First-principles data

PBEsol+D3(BJ) run on In₂NP (11-20) in P3m1, slab thickness = 5.7 Å finished: electron affinity (EA) = 4.56 eV